Computed values

| Compound | Symmetry | System | Theory | Result |
|---|---|---|---|---|
| Mo4SSeTe6 | - | sheet | r²SCAN+D3(BJ) | N(E) within ~0.2 eV of EF 0.287 states/eV per atom |
| Ag2PdSn | No. 25 | - | PW91 | ΔEf -0.16 eV atom⁻¹ |